DFT results

formula	symmetry	theory	remark	result
ZrCoZn$_2$	Pmmn	r2SCAN meta-GGA	-	states at the Fermi level 0.59 per eV per atom
YSc$_2$In	I$\bar{4}$m2	r2SCAN meta-GGA	-	mean Bader basin volume (Y) 20.6 Å³; mean Bader basin volume (Sc) 20.0 Å³; mean Bader basin volume (In) 40.1 Å³
La$_4$MgAg$_3$	Pmmm	r2SCAN meta-GGA	-	mean Bader charge (La) 1.14 e; mean Bader charge (Mg) -0.24 e; mean Bader charge (Ag) -1.44 e
Li$_3$Sm$_2$DySe$_6$	C2/m	r2SCAN meta-GGA	4f levels left out	calculated band gap 1.85 eV